{"formula": "GeSi6C7 (010)", "sg": "Cmc21", "xc": "G₀W₀@r2SCAN, with the vacuum from r2SCAN", "IP (G0W0, most stable surface) [eV]": 6.26, "G0W0 electron affinity [eV]": 2.93}
{"formula": "ZnIn2Se4", "sg": "I-4", "case": "(100) surface", "xc": "band alignment in G0W0 (on r2SCAN's bands)", "IP (G0W0, most stable surface) [eV]": 7.45, "G0W0 electron affinity [eV]": 5.23}
{"formula": "LiZn2InO4 (102)", "sg": "I-4", "xc": "band alignment in G0W0 (on r2SCAN's bands)", "IP (G0W0, most stable surface) [eV]": 7.53, "G0W0 electron affinity [eV]": 4.41}
{"formula": "PbLa2I2", "sg": "P-3m1", "case": "(0001) surface", "xc": "band alignment in G0W0 (on r2SCAN's bands)", "IP (G0W0, most stable surface) [eV]": 4.77, "G0W0 electron affinity [eV]": 4.41}